Q: What does DD-RSH-CAM give for C on Se's site in cristobalite-like GeSe2 (space group I-42d) (remark: a charge may not be stable; a further charge may be stable)?
A: The highest stable charge state is 2 e.

Q: What does DD-RSH-CAM give for a nickel dopant on a gallium site in luzonite Ga0.75Al0.25As (space group P-43m, No. 215) (ordered phase of the alloy) (remark: this method missed its lab check)?
A: The highest stable charge state is 0.00 e and the lowest value of q among the stable charge states is -1 e.